amorphous In-Ga-Zn oxide (In:Ga:Zn = 1:1:2), Zn atom (bonded to 5 O; 2.92 Å from the defect) at an O vacancy holding one H (charge +1; as H on metal; the missing O was bonded to 1 In, 1 Ga and 2 Zn; nearest metals Ga at 1.8 Å, Zn at 2.2 Å, In at 2.5 Å, Zn at 2.9 Å and Ga at 3.2 Å) by LAK on r²SCAN geometries (remark: such values missed their lab check; a learned potential made the glass) → ⁶⁷Zn C_Q 16.4 MHz
amorphous GaZnO_x (Ga/Zn = 1/5), Zn atom (bonded to 4 O at 1.90 to 2.07 Å) (the higher in coupling of 2 such), defect-free, quenched sample 3 by LAK on r²SCAN geometries (remark: such values missed their lab check; a learned potential made the glass) → ⁶⁷Zn C_Q 27.7 MHz
amorphous oxide with a metal composition of In:Ga:Zn = 3:1:1, Zn atom (bonded to 4 O; 3.75 Å from the defect) at interstitial H (charge -1; as a hydroxyl; nearest metals In at 2.3 Å, Zn at 2.3 Å, Zn at 2.6 Å, In at 2.7 Å and In at 2.8 Å) by LAK on r²SCAN geometries (remark: such values missed their lab check; a learned potential made the glass; it may ionize in a larger cell; metals trap two of the electrons, and in HSE06 such forms are almost never as stable as charge +1) → ⁶⁷Zn C_Q -18.1 MHz
amorphous oxide with a metal composition of In:Ga:Zn = 2:1:3, Zn atom (bonded to 4 O; 3.48 Å from the defect) at an O vacancy holding one H (charge +1; as H on metal; the missing O was bonded to 1 In, 1 Ga and 2 Zn; nearest metals Zn at 1.8 Å, Zn at 1.9 Å, In at 2.2 Å, Ga at 2.3 Å and Zn at 3.4 Å) by r2SCAN (remark: such values missed their lab check; a learned potential made the glass) → ⁶⁷Zn C_Q 16.5 MHz, EFG tensor asymmetry 0.15
amorphous GaZnO_x (Ga/Zn = 1/2), Zn atom (bonded to 4 O; 3.43 Å from the defect) at interstitial H (charge +1; as a hydroxyl; nearest metals Zn at 2.2 Å, Ga at 2.5 Å, Zn at 2.5 Å, Zn at 2.9 Å and Ga at 3.0 Å) by LAK on r²SCAN geometries (remark: such values missed their lab check; a learned potential made the glass) → ⁶⁷Zn C_Q 29.7 MHz
amorphous GaZnO_x (Ga/Zn = 1/1), Zn atom (bonded to 4 O; 4.00 Å from the defect) at an O vacancy holding one H (charge +1; as H on metal; the missing O was bonded to 2 Ga and 2 Zn; nearest metals Ga at 1.8 Å, Ga at 2.1 Å, Zn at 2.4 Å, Zn at 2.4 Å and Zn at 3.5 Å) by HSE06 on r²SCAN geometries (remark: such values missed their lab check; a learned potential made the glass) → ⁶⁷Zn C_Q 20.6 MHz
amorphous InZnO_x (In/Zn = 5/1), Zn atom (bonded to 4 O; 3.72 Å from the defect) at interstitial H (charge -1; as H on metal; nearest metals In at 1.8 Å, In at 2.3 Å, In at 2.5 Å, In at 3.1 Å and In at 3.1 Å) by r2SCAN (remark: such values missed their lab check; a learned potential made the glass; usually not the lowest form at this charge; includes a lasting rearrangement of the glass) → ⁶⁷Zn C_Q 18.2 MHz, EFG tensor asymmetry 0.88
amorphous oxide with a metal composition of In:Ga:Zn = 3:1:2, Zn atom (bonded to 4 O; 3.00 Å from the defect) at an O vacancy with one H 4.0 Å away (charge -1; as H on metal; the missing O was bonded to 2 In and 2 Zn; the metals nearest to the vacant site are In at 1.3 Å, In at 1.7 Å, In at 2.8 Å, Zn at 3.8 Å and Ga at 3.8 Å) by LAK on r²SCAN geometries (remark: such values missed their lab check; a learned potential made the glass; metals trap two of the electrons, and in HSE06 such forms are almost never as stable as charge +1) → ⁶⁷Zn C_Q -10.5 MHz
amorphous InZnO_x (In/Zn = 1/5), Zn atom (bonded to 4 O; 3.83 Å from the defect) at interstitial H (charge -1; as H on metal; nearest metals Zn at 1.6 Å, Zn at 1.7 Å, Zn at 2.9 Å, Zn at 3.2 Å and Zn at 3.2 Å) by HSE06 on r²SCAN geometries (remark: such values missed their lab check; a learned potential made the glass; usually not the lowest form at this charge; includes a lasting rearrangement of the glass) → ⁶⁷Zn C_Q 20.2 MHz
amorphous GaZnO_x (Ga/Zn = 2/1), Zn atom (bonded to 4 O; 2.54 Å from the defect) at interstitial H (charge +1; as a hydroxyl; nearest metals Ga at 2.4 Å, Zn at 2.5 Å, Zn at 2.6 Å, Ga at 2.7 Å and Ga at 3.0 Å) by LAK on r²SCAN geometries (remark: such values missed their lab check; a learned potential made the glass; includes a lasting rearrangement of the glass) → ⁶⁷Zn C_Q 22.3 MHz
a-InGaZnO<sub>4</sub> (cooling rate 3 K/ps), Zn atom (bonded to 5 O; 3.76 Å from the defect) at an O vacancy with one H 3.4 Å away (charge -1; as H on metal; the missing O was bonded to 2 Ga and 2 Zn; the metals nearest to the vacant site are Zn at 1.3 Å, Zn at 1.6 Å, Ga at 2.3 Å, In at 2.8 Å and Ga at 3.2 Å) by r2SCAN (remark: such values missed their lab check; a learned potential made the glass; it may ionize in a larger cell; metals trap two of the electrons, and in HSE06 such forms are almost never as stable as charge +1) → ⁶⁷Zn C_Q 12.7 MHz, EFG tensor asymmetry 0.53
amorphous InZnO_x (In/Zn = 1/3), Zn atom (bonded to 4 O; to 5 O without the defect; 2.75 Å from the defect) at an O vacancy with one H 4.1 Å away (charge -1; as H on metal; the missing O was bonded to 1 In and 3 Zn; the metals nearest to the vacant site are In at 1.4 Å, Zn at 1.8 Å, Zn at 2.1 Å, Zn at 2.7 Å and Zn at 3.3 Å) by HSE06 on r²SCAN geometries (remark: such values missed their lab check; a learned potential made the glass; it may ionize in a larger cell; metals trap two of the electrons, and in HSE06 such forms are almost never as stable as charge +1; the sign means little, as η is near 1) → ⁶⁷Zn C_Q -21.6 MHz
amorphous InZnO_x (In/Zn = 1/2), Zn atom (bonded to 5 O; 3.82 Å from the defect) at an O vacancy (charge 0; the missing O was bonded to 2 In and 2 Zn; nearest metals In at 1.5 Å, Zn at 1.9 Å, Zn at 2.4 Å, In at 2.5 Å and Zn at 2.9 Å) by r2SCAN (remark: such values missed their lab check; a learned potential made the glass; includes a lasting rearrangement of the glass) → ⁶⁷Zn C_Q 8.4 MHz, EFG tensor asymmetry 0.88
amorphous In-Zn oxide (In:Zn = 1:1), Zn atom (bonded to 4 O; 3.52 Å from the defect) at an O vacancy with one H 4.6 Å away (charge -1; as H on metal; the missing O was bonded to 3 In and 1 Zn; the metals nearest to the vacant site are In at 1.7 Å, In at 2.3 Å, In at 2.5 Å, In at 2.5 Å and Zn at 3.5 Å) by r2SCAN (remark: such values missed their lab check; a learned potential made the glass; it may ionize in a larger cell; metals trap two of the electrons, and in HSE06 such forms are almost never as stable as charge +1) → ⁶⁷Zn C_Q 24.5 MHz, EFG tensor asymmetry 0.71
amorphous In-Ga-Zn oxide (In:Ga:Zn = 1:3:2), Zn atom (bonded to 4 O; 2.67 Å from the defect) at interstitial H (charge +1; as a hydroxyl; nearest metals Ga at 2.3 Å, Zn at 2.4 Å, Zn at 2.5 Å, Zn at 2.7 Å and Ga at 2.9 Å) by r2SCAN (remark: such values missed their lab check; a learned potential made the glass; includes a lasting rearrangement of the glass) → ⁶⁷Zn C_Q 31.7 MHz, EFG tensor asymmetry 0.71
amorphous oxide with a metal composition of In:Ga:Zn = 2:1:2, Zn atom (bonded to 4 O at 1.92 to 2.04 Å), defect-free, quenched sample 5 by LAK on r²SCAN geometries (remark: such values missed their lab check; a learned potential made the glass) → ⁶⁷Zn C_Q 20.8 MHz
amorphous In-Ga-Zn oxide (In:Ga:Zn = 1:3:6), Zn atom (neighbours O at 1.91, 1.98, 2.01 and 2.04 Å; nearest metal Ga at 2.87 Å; 2.41 Å from the defect) at interstitial H (charge +1; as a hydroxyl; nearest metals Zn at 2.4 Å, Zn at 2.4 Å, Zn at 2.5 Å, In at 2.8 Å and Ga at 2.8 Å) by HSE06 on r²SCAN geometries (remark: such values missed their lab check; a learned potential made the glass; includes a lasting rearrangement of the glass) → ⁶⁷Zn C_Q -22.1 MHz, EFG tensor asymmetry 0.66
amorphous In-Ga-Zn oxide (In:Ga:Zn = 5:1:6), Zn atom (bonded to 4 O; 2.81 Å from the defect) at interstitial H (charge -1; as a hydroxyl; nearest metals In at 2.7 Å, Zn at 2.7 Å, Ga at 2.8 Å, Zn at 2.8 Å and Zn at 3.3 Å) by HSE06 on r²SCAN geometries (remark: such values missed their lab check; a learned potential made the glass; it may ionize in a larger cell; metals trap two of the electrons, and in HSE06 such forms are almost never as stable as charge +1) → ⁶⁷Zn C_Q 19.2 MHz